First-principles data

isolated neutral Ca–In atom pair, lowest unrestricted SCF solution located / scalar-relativistic r2SCAN / difference between the numbers of majority- and minority-spin electrons at 2 Å: 3 / difference between the numbers of majority- and minority-spin electrons at 2.2 Å: 3 / difference between the numbers of majority- and minority-spin electrons at 2.4 Å: 3 / difference between the numbers of majority- and minority-spin electrons at 2.6 Å: 3
gas-phase dissociative electron attachment e⁻ + CH2FCH=CH2 → CH2FCCH2⁻ (as loosely held pieces) + H, parent molecule: 3-fluoropropene / B2GP-PLYP-D3(BJ)//ωB97X-D3(BJ) (remark: not checked against measurements) / reaction threshold energy from thermochemistry at 0 K: 2.39 eV
loss of I from Al(N(CH3)2)3I* to form Al(N(CH3)2)3* + I* on the Al-terminated (110) facet of γ-phase TiAl / optB88-vdW//rev-vdW-DF2 (remark: this method puts whole depositions too far uphill) / reaction energy for separately adsorbed reactants and products: -0.08 eV
Si(nPr)Cl3 adsorbed on amorphous SiO2 with 4.1 Si-CH3 per nm², undissociated, 0.69 molecules/nm² / r2SCAN+rVV10 (remark: not checked against measurements; one small patch, and a learned potential made the glass) / adsorption energy, defined as E(adsorbate/surface) − E(surface) − E(free adsorbate): -0.57 eV
B-substituted wurtzite Al0.75Sc0.25N (8.33% cation-site substitution), (0001) film, biaxial strain ε = +1%, one quasi-random cation arrangement in an Al32Sc12B4N48 cell / r2SCAN+rVV10 (remark: not checked against measurements) / a lattice parameter: 3.238 Å / lattice parameter c: 4.905 Å
cubic diamond (C), copper at a substitutional site (Cu(C)), defect charge +1, total spin 1, approximate point group C3v / r2SCAN on HSE06 geometries / combined contribution of all carbon atoms to the net spin magnetisation: 1.59 electrons / combined contribution of all copper atoms to the net spin magnetisation: 0.41 electrons
Si-Si bond cleavage in SiH2(OH)-SiH3 (a cluster model of silicon) by HF in aqueous solution, 3 additional explicit water molecules, 1 M etchant, associative mechanism / ωB97M-V/C-PCM//B3LYP-D4 (remark: this method missed its lab check; in ωB97M-V/SMD it lies below a neighboring minimum, so is no barrier from that side) / first transition-state Gibbs energy referenced to infinitely separated reactants (silicon–fluorine bond formation and 2 hydrogen transfers, 25 °C): 62.7 kJ/mol / G(TS3, 3 H transfers) − ΣG(isolated reactants) at 25 °C: 81.5 kJ/mol
InGaZnO4 [P2/m], Hf on In's site next to interstitial O, Ga and Zn ordered in rows, charge 0, spin 1/2, on the In site with 6 O at a mean 2.19 Å, about Cs symmetry, nucleus: Zn with 6 O at 2.02 to 2.26 Å, 2.07 Å from the atom with the most spin / HSE06 (remark: this charge is never the stable one; the isotropic part lacks core polarization) / ⁶⁷Zn principal hyperfine coupling constant (smallest in magnitude): -21.6 MHz / ⁶⁷Zn principal hyperfine coupling constant (intermediate in magnitude): -23.2 MHz / largest-magnitude principal value of the ⁶⁷Zn hyperfine tensor: -24.3 MHz
bare (001)-oriented C54 TiSi2 compared to amorphous SiO2 having 4.1 OH sites per square nanometer, initial uptake of MoOCl4 with no inhibitor, precursor pressure at the surface 10 Pa / transition-state theory on r2SCAN+rVV10 (no better than guessing on published processes) (remark: this method missed its lab check on sticking probabilities; first steps on ideal surfaces, not a film's selectivity; one patch of a glass that a learned potential made; the slab has a lower form; this approach missed its lab check on selectivity; uptake on TiSi2(001) may be too high) / log10 of the uptake rate on TiSi2(001) over that on SiO2 at 250 °C: 1.2 / log10 of the uptake rate on TiSi2(001) over that on SiO2 at 400 °C: 1.8 / log10 of the uptake rate on TiSi2(001) over that on SiO2 at 550 °C: 2.3
Si, defect pair of boron at a substitutional site and interstitial carbon (B(Si)–C(i)), global-minimum configuration found for each charge state / r2SCAN (remark: one charge would lose its carrier to a band) / (0/-1) charge transition level above the VBM: 0.82 eV / pressure coefficient of ε(0/-1) − E_V: -13 meV/GPa / d[E_C − ε(0/-1)]/dP: -5 meV/GPa
Rh [Fm-3m, no. 225], hydrogen hopping between interstitial positions / RPBE on rescaled r2SCAN geometries (remark: the same calculation in r2SCAN missed its lab check on activation energies) / migration barrier for 3D diffusion without ZPE correction: 0.37 eV / migration energy E_m for three-dimensional diffusion including r2SCAN ZPE: 0.45 eV
ordered Hf0.5Zr0.5O2 [P-1, no. 2], interstitial phosphorus (P(i)), atomically ordered alloy / r2SCAN / phosphorus Bader net charge at a total defect charge of +5: 3.77 e / phosphorus Bader net charge at a total defect charge of +3: 2.44 e / phosphorus Bader net charge at a total defect charge of +1: 1.00 e / phosphorus Bader net charge at a total defect charge of -1: -0.20 e / phosphorus Bader net charge at a total defect charge of -3: -1.26 e
amorphous mixed oxide of indium, gallium and zinc in the atomic proportions 3:1:1, In atom (bonded to 5 O; 3.54 Å from the defect) at an O vacancy (charge 0; the missing O was bonded to 2 In and 1 Zn; nearest metals In at 1.3 Å, In at 2.2 Å, Zn at 2.8 Å, Ga at 3.2 Å and In at 3.5 Å) / r2SCAN (remark: such values missed their lab check, which had only other elements; a learned potential made the glass; includes a lasting rearrangement of the glass) / quadrupole coupling constant C_Q of ¹¹⁵In: 254 MHz / EFG tensor asymmetry: 0.26
orthorhombic Hf0.5Zr0.5O2(100) on amorphous SiO2, O atom (bonded to 1 H at 0.97 Å, 2 Hf at 2.21 to 2.26 Å and 1 Zr at 2.39 Å; bonded to the added H; 3.2 Å into the orthorhombic Hf0.5Zr0.5O2 from the interface) at interstitial H (charge +1; 4.0 Å into the orthorhombic Hf0.5Zr0.5O2 from the interface) in a stack / HSE06 ΔSCF (remark: atoms' shifts narrowly missed their lab check; one small model of the interface; the alloy is an ordered stand-in) / core-level O 1s binding-energy shift (relative to the mean line inside the orthorhombic Hf0.5Zr0.5O2 without the defect): 2.22 eV
third transition state in the aqueous cleavage of the Ge-O bond of Ge(OH)3-OGe(OH)3 (a cluster model of GeO2) by NH2OH (by its O), 3 further explicit waters, etchant at 1 mol/L, associative path; at this point: Ge-O breaks / ωB97M-V/SMD//B3LYP-D4 / Wiberg bond order between the central Ge and the leaving O: 0.16 / q_IAO(central Ge): 1.74 e / leaving-oxygen IAO charge: -0.83 e
electron-impact cracking of HfF4(PH3) gas to HfF3(PH3)⁺ + F + 2e⁻ / PBE0-D3(BJ)//ωB97X-D3(BJ) (remark: not checked against measurements) / reaction threshold energy from thermochemistry at 0 K: 12.85 eV